Simulation summary

Crystal & Case & Functional & Remark & Energy of the crystal that it was cut from relative to the bulk monoclinic (P21/c) phase [meV per cation] \\
\hline
unsupported 3-cation-layer (010) slab cleaved from ferroelectric o-HfO$_{2}$ (Pca21) & c as the polar axis, unpassivated & PBEsol on r2SCAN+rVV10 geometries & not checked against measurements & 60.0 \\